Computed values

Ni2GaSn (space group P21) / r2SCAN+rVV10 / theoretical electronic band gap: 0.0 eV
Cs2NaYH6 (space group Fm-3m, no. 225) / HSE06 / theoretical electronic band gap: 3.9 eV
Sr2PdSe (space group I41/amd) / HSE06 / theoretical electronic band gap: 1.4 eV
Bi2MgO4 (space group P42/mbc) / HSE06 / theoretical electronic band gap: 3.4 eV
LiAlSi2O3N2 (space group P6_3/mmc, no. 194) / r2SCAN / theoretical electronic band gap: 3.4 eV
DyCu31O48 (space group R3) / HSE06 (remark: 4f levels left out) / theoretical electronic band gap: 2.1 eV
CuInSi2O6 (space group C2/c, no. 15) / HSE06 / theoretical electronic band gap: 2.3 eV
Fe2Cr3O12 (space group R-3, no. 148) / r2SCAN+U+rVV10 / theoretical electronic band gap: 2.2 eV
LaZnSbO (space group P4/nmm, no. 129) / r2SCAN+rVV10 / theoretical electronic band gap: 0.2 eV
KCuPtS3 (space group P-31m, no. 162) / r2SCAN / theoretical electronic band gap: 0.9 eV
In7Ga5S18 (space group Cm) / HSE06 / theoretical electronic band gap: 2.6 eV
HfNb2C2 (space group R-3m, no. 166) / LDA / theoretical electronic band gap: 0.0 eV
Zn6Ti13O32 (space group R3, no. 146) / r2SCANh / theoretical electronic band gap: 4.5 eV
HfSnO4 (space group Pmmm, no. 47) / HSE06 / theoretical electronic band gap: 3.3 eV
orthorhombic PrScO3 / DD-r2SCANH (remark: 4f levels left out) / theoretical electronic band gap: 6.9 eV [experiment: band gap = 4.74 eV]
Ba6RuSn2 (space group Fm-3m, no. 225) / HSE06 / theoretical electronic band gap: 0.0 eV
Ba2CdTe3 (space group Pnma, no. 62) / HSE06 / theoretical electronic band gap: 2.2 eV
ordered Mg0.5Zn0.5Al2As2Te (space group Pmn2_1, no. 31) / r2SCAN / theoretical electronic band gap: 2.0 eV
Fe6Sb6O17 (space group P-4) / r2SCAN+U / theoretical electronic band gap: 1.0 eV
Sr2ZnTiO5 (space group Ima2, no. 46) / HSE06 / theoretical electronic band gap: 3.3 eV
NH4C4H4(CH2O2N) (space group P-1) / HSE06 / theoretical electronic band gap: 4.7 eV
ZrP2 (space group Pnma) / r2SCAN / theoretical electronic band gap: 0.0 eV
ordered Bi2Te1.5Se1.5 (space group R3m, no. 160) / HSE06 / theoretical electronic band gap: 0.6 eV
P2O3 (space group P2_1, no. 4) / HSE06+D3 / theoretical electronic band gap: 1.8 eV